Task: estimate the derived from r2SCAN+U and from harmonic phonons (PBEsol) result for LiMn2FeO6 in #146.
Answer: CV per unit volume at 298 K from PBEsol harmonic phonons 3.34 MJ/(m³·K)

Q: What does derived from r2SCAN+U and from harmonic phonons (PBEsol) give for CoF2 in Fm-3m?
A: The CV per unit volume at 298 K from PBEsol harmonic phonons is 3.47 MJ/(m³·K).

Task: estimate the derived from r2SCAN and from harmonic phonons (PBEsol) result for PuCo3B2 in #191.
Answer: CV per unit volume at 298 K from PBEsol harmonic phonons 3.15 MJ/(m³·K)

Q: What does derived from r2SCAN+U and from harmonic phonons (PBEsol) give for MgNiTi2O6 in #146?
A: The CV per unit volume at 298 K from PBEsol harmonic phonons is 3.05 MJ/(m³·K).

Q: What does derived from r2SCAN and from harmonic phonons (PBEsol) give for Mn2NH in #123?
A: The CV per unit volume at 298 K from PBEsol harmonic phonons is 3.31 MJ/(m³·K).

Q: What does derived from r2SCAN+U and from harmonic phonons (PBEsol) give for Li2CuCoO4 in R-3m?
A: The CV per unit volume at 298 K from PBEsol harmonic phonons is 3.84 MJ/(m³·K).

Task: estimate the derived from r2SCAN and from harmonic phonons (PBEsol) result for MgF2 in #162.
Answer: CV per unit volume at 298 K from PBEsol harmonic phonons 3.17 MJ/(m³·K)

Q: What does derived from r2SCAN+U and from harmonic phonons (PBEsol) give for CoSb2O6 in #162?
A: The CV per unit volume at 298 K from PBEsol harmonic phonons is 2.69 MJ/(m³·K).